First-principles data

According to r²SCAN+rVV10, Hg4Br (C2/m) has a width of the energy range where the principal components of Re ε differ in sign of 0.09 eV and an interband ε2 averaged over 800–2500 nm of 6.3. At the r²SCAN level, Y4Fe2InGe4 (C2/m) shows an average Bader volume of Y of 16.1 Å³, an average Bader volume of Fe of 15.4 Å³, an average Bader volume of In of 28.1 Å³ and an average Bader volume of Ge of 25.4 Å³. At the r²SCAN level, Ba3IrO6 (C2/m) shows a barium 5p occupation number per atom of 5.8, a Ba 5p-band center vs. VBM (occupied states) of -11.41 eV, an iridium 5d occupation number per atom of 6.0, an Ir 5d-band center vs. VBM (occupied states) of -4.85 eV, an oxygen 2p occupation number per atom of 5.1 and an O 2p-band center vs. VBM (occupied states) of -2.41 eV. At the r²SCAN+rVV10 shifted to the HSE06 gap level, TlPaCl6 (R-3) shows a photon energy at which the direct absorption coefficient reaches 1 μm⁻¹ of 3.87 eV, a calculated absorption onset relative to the band gap of 0.22 eV, a photon energy at which the direct absorption coefficient reaches 10 μm⁻¹ of 4.02 eV, an absorption coefficient at 589 nm from direct transitions of 0.00 per μm and a limiting efficiency of a 0.5-micrometre-thick solar cell based on the direct absorption spectrum of 0.2 %. At the r²SCAN level, Ni5GaBi (P4/mmm) shows an imaginary part of the dielectric constant due to interband transitions at 0.5 eV of 72, an imaginary part of the dielectric constant due to interband transitions at 0.75 eV of 106, an imaginary part of the dielectric constant due to interband transitions at 1 eV of 67, an imaginary part of the dielectric constant due to interband transitions at 1.25 eV of 52, an imaginary part of the dielectric constant due to interband transitions at 1.5 eV of 34 and an imaginary part of the dielectric constant due to interband transitions at 2 eV of 19. According to r²SCAN, BaCaYSbO6 (F-43m) has a main component Vzz of the EFG tensor at Ba of 0.00 ×10²¹ V/m², a main component Vzz of the EFG tensor at Ca of 0.00 ×10²¹ V/m², a main component Vzz of the EFG tensor at Y of 0.00 ×10²¹ V/m², a main component Vzz of the EFG tensor at Sb of 0.00 ×10²¹ V/m², a main component Vzz of the EFG tensor at O of 5.40 ×10²¹ V/m² and an EFG asymmetry (O) of 0.50. At the r²SCAN+rVV10 level, As2SeS2 (R-3m) shows an in-plane (ab) electron effective mass of 0.16 m_e and a conduction-band effective mass along c of 2.0 m_e. According to r²SCAN, Tl2Hg(SeO3)2 (R-3m) has a basal-plane hole effective mass of 3.6 m_e and a hole effective mass along c of 0.93 m_e.